Computed values

crystal	space group	functional	⟨γ⟩_Wulff (MLIP-relaxed slabs, not DFT-relaxed) [J m⁻²]	relative area of the predominant {hkl} family on the equilibrium crystal shape (ECS), from MLIP-optimized slabs without DFT reoptimization [%]	flatness of the equilibrium crystal shape from slabs relaxed with a machine-learning potential rather than DFT	equilibrium crystal shape (ECS) elongation from MLFF-relaxed slabs without DFT relaxation	ECS sphericity from MLFF-relaxed slabs without DFT relaxation
rhombohedral Li<sub>2</sub>Mg<sub>3</sub>Si<sub>2</sub>	R3m	a learned potential, on slabs that it relaxed and DFT didn't	0.74	65	1.15	1	0.861
monoclinic CuSb<sub>3</sub>Sn<sub>2</sub>	Cc	a learned potential, on slabs that it relaxed and DFT didn't	0.67	15	1.015	1.02	0.98
tetragonal BiGaGe<sub>2</sub>	I-42d	a learned potential, on slabs that it relaxed and DFT didn't	0.712	49	1	1.01	0.95
rhombohedral Al<sub>5</sub>La<sub>2</sub>O<sub>24</sub>Sr<sub>6</sub>Ta<sub>3</sub>	R-3m	a learned potential, on slabs that it relaxed and DFT didn't	1.73	30	1	1.17	0.95